Computed values

At the r²SCAN (Freysoldt) level, fourfold vacancy beside Ti and Mg in HfO2 at Δμ(O) = −3 eV shows a depth of the first electron of 1.41 eV, a relaxation energy of the first electron of 0.957 eV and a correlation energy U of 0.698 eV. According to HSE06, fourfold vacancy beside Sn and Sc in Y2O3 at Δμ(O) = −4 eV has a depth of the first electron of 3.08 eV and an optical depth of the first electron of 4.63 eV.